Computed values

crystal  symmetry  case  functional  net spin magnetisation per cell [Bohr magnetons]  highest spin moment of any atom [Bohr magnetons]
SnZnCrSe4  Imma  Au substituting for Sn, 1 in 4  HSE03  10.94  3.188